GGA-PBEsol run on MnVAsP (P3m1, No. 156), at 1.5 GPa finished: density of states within about 0.2 eV of the Fermi energy = 0.701 states/eV per atom, average vF = 2.292 10⁵ m/s, spin polarization P close to the Fermi level = 1.42 %, highest spin magnetic moment among all atomic sites = 1.756 μ_B
LDA run on MnP-type NiSi, (001) plane strained biaxially by +1.6% (remark: doubtful: the k-mesh, or the interpolation on it, may be too coarse) finished: density of states within about 0.2 eV of the Fermi energy = 0.245 states/eV per atom
LDA run on Ge₂In₂STe₄ (Cm, No. 8) finished: density of states within about 0.2 eV of the Fermi energy = 0.348 states/eV per atom
GGA-PBEsol run on Sc₂ZrAs₂Se₂ (Pmmm, No. 47), (010) plane strained biaxially by +1.5% finished: density of states within about 0.2 eV of the Fermi energy = 0.414 states/eV per atom, strain-induced change in total energy = 6.722 meV/atom, ⟨σ∥⟩ (tension positive) = 3.230 GPa